Simulation summary

SrBiSe2F (space group P4/nmm, No. 129), nanosheet, 1 layer by rVV10 -> electron affinity 4.64 eV